Calculated properties

Formula & Symmetry & Functional & Remark & Alloy formation enthalpy from the C2/m parent compounds Hf2TiSe6 and Sn2TiSe6 [meV/atom] \\
\hline
HfSnTiSe6 & Cm, no. 8 & HSE06+D3(BJ) & doubtful: the cell and its end members may not have kept one structure & 12.04 \\